Task: estimate the DFT-PBEsol result for SnSi5C6 [P3m1] (-2.4% biaxial strain in the (10-10) plane).
Answer: lattice constant c 15.23 Å, density 4.230 g/cm³, mean distance to the nearest neighbour 1.870 Å, shortest distance from Sn to its first shell of neighbours 2.024 Å, longest distance from Sn to its first shell of neighbours 2.139 Å and strain normal to the (10-10) plane 1.017 %

Q: What does DFT-PBEsol give for tetragonal bismuth cobalt sulfide BiCoS$_{3}$ [P4mm] (uniaxial strain ∥ [001]: +1%) (remark: doubtful)?
A: The lattice constant c is 5.937 Å.